DFT results

According to DFT-r2SCAN, C₂Ru (Pmmn) has a volume of 9.5 Å³ per atom.
According to PBEsol+D3(BJ), ordered CuAl₀.₅Ga₀.₅S₂ (I-4) (1:1 superlattice) has a volume of 17.9 Å³ per atom.
At the LAK level, Ir₂Mg₂TiVZn₂ (P-4m2) (1:1 superlattice) (remark: doubtful: it includes the strain energy of another functional's geometry) shows an energy of formation of -0.45 eV per atom.
At the HSEsol level, MnCdSe2 (P-3m1) (1 + 1 superlattice) shows a largest spin moment on one atom of 4.477 μB.
At the DFT (LDA) level, Al₄Mn₂NiPd (Pmmm) (1:1 superlattice) shows a volume of 12.3 Å³ per atom.
According to DFT-PBEsol, ordered Ba₀.₅Sr₀.₅AuSi (P-6m2) (2:2 superlattice) has an energy of formation of -0.64 eV per atom.
At the DFT-HSE06 level, CrMoP₂ (P-6m2) (2:2 superlattice) shows a bulk modulus of 229 GPa.
At the PBEsol+DMFT level, Mo2Ni3Pt3 (R-3m) (2 + 2 superlattice) shows a largest lasting moment of a d shell in the paramagnet of 0.495 μB, a largest instantaneous moment of a d shell of 1.867 μB and a mass enhancement of the quasiparticles of 1.345.
At the DFT-HSE06 level, GeIr (P6₃/mmc) shows a density of states within about 0.4 eV of the Fermi level of 0.283 states/eV per atom.
At the DFT-HSE06 level, LaRhBN (P4/nmm) shows a density of states within about 0.4 eV of the Fermi level of 0.153 states/eV per atom.
At the PBEsol+DMFT level, Mo₂PSi (P2₁/c) (2:2 superlattice) shows a calculated band gap of 0.00 eV.
At the DFT-r2SCAN level, VRu2Zn (P4/mmm) shows an energy of formation of -0.30 eV per atom.